{"formula": "antifluorite Mg2Pb", "case": "-1% strain applied along the [110] axis", "experiment": "unstrained Mg2Pb (antifluorite, Fm-3m): density = 5.1 g/cm³", "xc": "PBEsol", "density [g/cm³]": 5.361, "mean distance to the nearest neighbour [Å]": 2.946, "shortest distance from Mg to its first shell of neighbours [Å]": 2.946, "longest distance from Mg to its first shell of neighbours [Å]": 2.959, "mean transverse strain [%]": 0.262}
{"formula": "Nb5C6", "sg": "#193", "case": "lattice fixed to that of Nb5N6", "xc": "PBE", "density of states within about 0.4 eV of the Fermi level [states/eV per atom]": 0.388}
{"formula": "Ba3MnPtO6", "sg": "#167", "xc": "PBE+U", "calculated gap between filled and empty bands at the mesh's k-points, which can be wider than the band gap (0 if under 0.1 eV) [eV]": 2.10}
{"formula": "La2ScFeO6", "sg": "#187", "xc": "HSE06", "remark": "not the ground state", "magnetic moment [μB per atom]": 0.50}
{"formula": "BaSrHfTiO6", "sg": "#47", "xc": "PBE0+D3(BJ)", "calculated smallest direct gap [eV]": 4.816}
{"formula": "TaMoW2CN3", "sg": "P3m1", "xc": "PBEsol", "calculated band gap [eV]": 0.00}
{"formula": "defect chalcopyrite ZnGa2Te4", "sg": "#82", "xc": "PBEsol", "remark": "doubtful", "static dielectric constant": 13.7}
{"formula": "La2PbZrO6", "sg": "R-3", "xc": "r2SCAN0", "calculated band gap [eV]": 4.37}